Computed values

a shorted capacitor of wurtzite Al0.75Sc0.25N (0001) between C-ended TaC(111) electrodes, 8 cation planes thick, ordered alloy with zigzag chains of the rarer cation, rock-salt TaC strained to fit the film, abrupt single-domain model by TASK on r²SCAN+rVV10 geometries (remark: not checked against measurements) -> electric field across the film thickness (negative when opposing the polarisation) 4.8 MV/cm
MFM capacitor at V = 0 (film: Pca21 Hf0.5Zr0.5O2 (001), both electrodes: Mo (110)), 8 cation planes thick, ordered alloy, bcc Mo strained to fit the film, abrupt single-domain model, polarization counted from cubic fluorite, with Ta in place of all the outermost cations and 1/2 O added for each outermost cation at its top interface, polarized toward the top interface by RPBE on r²SCAN+rVV10 geometries (remark: not checked against measurements) -> electric field across the film thickness (negative when opposing the polarisation) -2.2 MV/cm
wurtzite Al0.67Sc0.33N(0001) film sandwiched between Ti-terminated TiN(111) electrodes under short-circuit conditions, monodomain ordered-alloy ferroelectric (zigzag minority-cation chains) 8 cation layers thick, B1 TiN constrained to its in-plane lattice, abrupt interfaces by self-consistent HSE06 on r²SCAN+rVV10 geometries (remark: not checked against measurements; the electrode is strained by up to 5.6%; a hybrid is unreliable in the metal) -> electric field across the film thickness (negative when opposing the polarisation) 6.6 MV/cm
wurtzite Al0.67Sc0.33N(0001) capacitor with short-circuited Pt(111) electrodes, film: 8 cation layers, single domain, alloy ordering: zigzag minority-cation chains, electrodes: FCC Pt strained to film, interfaces: abrupt by r²SCAN+rVV10 (remark: not checked against measurements) -> electric field across the film thickness (negative when opposing the polarisation) 2.0 MV/cm
a shorted capacitor of polar (Pca21) Hf0.5Zr0.5O2 (001) between Hf(0001) electrodes, 8 cation planes thick, ordered alloy, hcp Hf strained to fit the film, abrupt single-domain model, polarization counted from cubic fluorite by TASK on r²SCAN+rVV10 geometries (remark: not checked against measurements; the electrode is strained by up to 5.1%) -> electric field across the film thickness (negative when opposing the polarisation) 2.2 MV/cm
short-circuited WN(0001)/Hf0.5Zr0.5O2(001)/WN(0001) capacitor with a polar Pca2_1 film and N-terminated electrodes, t_FE = 8 cation layers, ordered alloy, WN (NiAs type) strained to match the FE, single domain, abrupt electrode/FE interfaces, P = 0 for cubic fluorite by r²SCAN+rVV10 (remark: not checked against measurements; the electrode is strained by up to 7.2%; the relaxation didn't fully converge; an electrode reconstructed) -> electric field across the film thickness (negative when opposing the polarisation) 8.5 MV/cm
tetragonal (P4mm) PbTiO3(001) sandwiched between short-circuited Pt(001) electrodes, 17 cation planes thick, ending in PbO, fcc Pt strained to fit the film, single domain, with Ba in place of all the outermost cations at its top interface, polarized away from the top interface by PBEsol on r²SCAN+rVV10 geometries (remark: not checked against measurements; an interface reacted) -> electric field across the film thickness (negative when opposing the polarisation) -1.5 MV/cm
shorted ferroelectric capacitor with P4mm KNbO3(001) meeting the terminal Ni plane of NiAl(001) at both interfaces, t_FE = 17 cation layers, KO-terminated, NiAl (CsCl type) strained to the FE lattice, sharp interfaces, single domain by r²SCAN+rVV10 (remark: not checked against measurements; a band edge is near the Fermi level in r2SCAN+rVV10, so carriers may spill into the film) -> electric field across the film thickness (negative when opposing the polarisation) -2.8 MV/cm
wurtzite Al0.67Sc0.33N(0001) capacitor with short-circuited W(110) electrodes, 6 cation layers thick, ordered alloy with zigzag minority-cation chains, bcc W strained to match the film, abrupt interfaces, single domain by LDA on r²SCAN+rVV10 geometries (remark: not checked against measurements; the film is so thin that its interfaces distort its middle) -> electric field across the film thickness (negative when opposing the polarisation) 4.4 MV/cm
a shorted capacitor of tetragonal (P4mm) PbTiO3 (001) between SrO-ended SrRuO3(001) electrodes, 17 cation planes thick, ending in TiO2, at -2% biaxial strain, cubic perovskite SrRuO3 strained to fit the film, abrupt single-domain model by TASK on r²SCAN+rVV10 geometries (remark: not checked against measurements; sensitive to spin; carriers spilled into the film in r2SCAN+rVV10, so barriers and fields reflect a pinned band edge, not the interface) -> electric field across the film thickness (negative when opposing the polarisation) -7.9 MV/cm
wurtzite AlN(0001) capacitor with short-circuited Pt(111) electrodes, 10-cation-plane slab, fcc Pt epitaxially strained to the slab, atomically abrupt contacts, no domain walls by TASK on r²SCAN+rVV10 geometries (remark: not checked against measurements; an electrode reconstructed) -> electric field across the film thickness (negative when opposing the polarisation) 0.2 MV/cm
MFM capacitor at V = 0 (film: Pca21 ZrO2 (001), both electrodes: Nb (110)), 8 cation layers thick, bcc Nb strained to match the film, single domain with abrupt interfaces, polarization relative to cubic fluorite by r²SCAN+rVV10 (remark: not checked against measurements) -> electric field across the film thickness (negative when opposing the polarisation) -1.7 MV/cm
shorted capacitor of monoclinic (P21/c) HfO2 (001) between Si-ended CoSi2(001) electrodes, 8 cation planes thick, clamped to the polar phase's lattice, twofold axis a along the polar phase's long axis, fluorite-type CoSi2 strained to fit the film, abrupt single-domain model by RPBE on r²SCAN+rVV10 geometries (remark: not checked against measurements; the electrode is strained by up to 5.6%) -> through-thickness electric field in the film (absolute value) 0.0 MV/cm
a shorted capacitor of polar (Pca21) ZrO2 (001) between SrO-ended SrVO3(001) electrodes, 8 cation planes thick, cubic perovskite SrVO3 strained to fit the film, abrupt single-domain model, polarization counted from cubic fluorite by r²SCAN+rVV10 (remark: not checked against measurements; the electrode is strained by up to 6.3%; sensitive to spin) -> electric field across the film thickness (negative when opposing the polarisation) 1.2 MV/cm
zero-bias (short-circuit) FE-ZrO2(001) (Pca2_1) capacitor with two LaO-terminated LaNiO3(001) contacts, 8 cation planes thick, cubic perovskite LaNiO3 strained to fit the film, abrupt single-domain model, polarization counted from cubic fluorite by PBEsol on r²SCAN+rVV10 geometries (remark: not checked against measurements; the electrode is strained by up to 5.7%; an electrode reconstructed) -> electric field across the film thickness (negative when opposing the polarisation) -1.6 MV/cm
wurtzite Al0.67Sc0.33N(0001) film sandwiched between C-terminated TaC(111) electrodes under short-circuit conditions, monodomain ordered-alloy ferroelectric (zigzag minority-cation chains) 8 cation layers thick, B1 TaC constrained to its in-plane lattice, abrupt interfaces by r²SCAN+rVV10 (remark: not checked against measurements) -> electric field across the film thickness (negative when opposing the polarisation) 2.4 MV/cm
MFM capacitor at V = 0 (film: Pca21 Hf0.5Zr0.5O2 (001), both electrodes: W (110)), 8 cation planes thick, ordered alloy, bcc W strained to fit the film, abrupt single-domain model, polarization counted from cubic fluorite, with Ti in place of all the outermost cations at its top interface, polarized toward the top interface by r²SCAN+rVV10 (remark: not checked against measurements) -> electric field across the film thickness (negative when opposing the polarisation) 1.7 MV/cm
a shorted capacitor of tetragonal (P4mm) BaTiO3 (001) between Pd(001) electrodes, 16 cation planes thick, ending in TiO2 below and BaO above, fcc Pd strained to fit the film, abrupt single-domain model, polarized toward the top interface, reached by spontaneous reversal from the opposite polarity by LDA on r²SCAN+rVV10 geometries (remark: not checked against measurements) -> electric field across the film thickness (negative when opposing the polarisation) 0.4 MV/cm
short-circuited WN(0001)/HfO2(001)/WN(0001) capacitor with a polar Pca2_1 film and N-terminated electrodes, film: 8 cation layers, single domain, electrodes: NiAs-type WN strained to film, interfaces: abrupt, polarization reference: cubic fluorite by PBEsol on r²SCAN+rVV10 geometries (remark: not checked against measurements; the electrode is strained by up to 6.7%; an electrode reconstructed) -> electric field across the film thickness (negative when opposing the polarisation) 14.0 MV/cm
slab of hexagonal wurtzite Al0.75Sc0.25N(0001) in contact on both sides with the B-terminated surface of short-circuited TiB2(0001) electrodes, t = 8 cation layers, ordered zigzag chains of minority cations, TiB2 (AlB2 type) strained to film, monodomain, abrupt interfaces by LDA on r²SCAN+rVV10 geometries (remark: not checked against measurements; the electrode is strained by up to 6.8%) -> electric field across the film thickness (negative when opposing the polarisation) 6.8 MV/cm
wurtzite AlN(0001) capacitor with short-circuited W(110) electrodes, 6 cation layers, mismatch taken up by straining the bcc W, abrupt interfaces, no domain walls by TASK on r²SCAN+rVV10 geometries (remark: not checked against measurements; the film is so thin that its interfaces distort its middle) -> electric field across the film thickness (negative when opposing the polarisation) 7.3 MV/cm
wurtzite AlN(0001) film sandwiched between Ti-terminated TiN(111) electrodes under short-circuit conditions, 6 cation layers, mismatch taken up by straining the rock-salt TiN, abrupt interfaces, no domain walls by TASK on r²SCAN+rVV10 geometries (remark: not checked against measurements; the film is so thin that its interfaces distort its middle; sensitive to spin) -> electric field across the film thickness (negative when opposing the polarisation) 3.6 MV/cm
a shorted capacitor of polar (Pca21) ZrO2 (001) between N-ended MoN(0001) electrodes, 8 cation planes thick, NiAs-type MoN strained to fit the film, abrupt single-domain model, polarization counted from cubic fluorite by TASK on r²SCAN+rVV10 geometries (remark: not checked against measurements; the electrode is strained by up to 7.6%; an electrode reconstructed) -> electric field across the film thickness (negative when opposing the polarisation) 9.5 MV/cm
a shorted capacitor of polar (Pca21) HfO2 (001) between RhAl(110) electrodes, 8 cation planes thick, CsCl-type RhAl strained to fit the film, abrupt single-domain model, polarization counted from cubic fluorite by TASK on r²SCAN+rVV10 geometries (remark: not checked against measurements) -> electric field across the film thickness (negative when opposing the polarisation) 2.5 MV/cm
a shorted capacitor of polar (Pca21) Hf0.5Zr0.5O2 (001) between Ti-ended TiN(111) electrodes, 8 cation planes thick, ordered alloy, rock-salt TiN strained to fit the film, abrupt single-domain model, polarization counted from cubic fluorite, with 1/2 O added for each outermost cation at its top interface, polarized toward the top interface by LDA on r²SCAN+rVV10 geometries (remark: not checked against measurements) -> electric field across the film thickness (negative when opposing the polarisation) -1.9 MV/cm
slab of hexagonal wurtzite AlN(0001) in contact on both sides with the Mo-terminated surface of short-circuited MoN(0001) electrodes, idealized single-domain stack with sharp interfaces, film of 8 cation planes, its in-plane lattice imposed on MoN (NiAs prototype) by LDA on r²SCAN+rVV10 geometries (remark: not checked against measurements) -> electric field across the film thickness (negative when opposing the polarisation) 3.6 MV/cm
a shorted capacitor of polar (Pca21) Hf0.5Zr0.5O2 (111) between Ru(0001) electrodes, 6 cation planes thick, ordered alloy, hcp Ru strained to fit the film, abrupt single-domain model, polarization counted from cubic fluorite, with 1/2 H added for each outermost cation at its top interface, polarized toward the top interface by r²SCAN+rVV10 (remark: not checked against measurements) -> electric field across the film thickness (negative when opposing the polarisation) 0.6 MV/cm
wurtzite GaN(0001) film sandwiched between Si-terminated CoSi2(111) electrodes under short-circuit conditions, abrupt single-domain model, 8 cation planes across the film, CoSi2 (Fm-3m fluorite) lattice-matched to the film by strain by r²SCAN+rVV10 (remark: not checked against measurements; an electrode reconstructed; a band edge is near the Fermi level in r2SCAN+rVV10, so carriers may spill into the film) -> electric field across the film thickness (negative when opposing the polarisation) 5.1 MV/cm
wurtzite Al0.67Sc0.33N(0001) capacitor with short-circuited Al(111) electrodes, 8 cation planes thick, ordered alloy with zigzag chains of the rarer cation, fcc Al strained to fit the film, abrupt single-domain model, with 1/3 O added for each outermost cation at its top interface, polarized toward the top interface by r²SCAN+rVV10 (remark: not checked against measurements; an electrode reconstructed) -> electric field across the film thickness (negative when opposing the polarisation) -0.7 MV/cm
wurtzite AlN(0001) film sandwiched between Nb-terminated NbN(111) electrodes under short-circuit conditions, 8 cation layers, mismatch taken up by straining the rock-salt NbN, abrupt interfaces, no domain walls by PBEsol on r²SCAN+rVV10 geometries (remark: not checked against measurements; an electrode reconstructed) -> electric field across the film thickness (negative when opposing the polarisation) -2.8 MV/cm
zero-bias (short-circuit) capacitor with Mo(110) contacts on both sides of a P21/c ZrO2(001) layer, 8 cation planes thick, clamped to the polar phase's lattice, twofold axis a along the polar phase's long axis, bcc Mo strained to fit the film, abrupt single-domain model by TASK on r²SCAN+rVV10 geometries (remark: not checked against measurements) -> through-thickness electric field in the film (absolute value) 0.2 MV/cm
a shorted capacitor of wurtzite AlN (0001) between B-ended ZrB2(0001) electrodes, 8 cation planes thick, AlB2-type ZrB2 strained to fit the film, abrupt single-domain model by PBEsol on r²SCAN+rVV10 geometries (remark: not checked against measurements) -> electric field across the film thickness (negative when opposing the polarisation) 7.6 MV/cm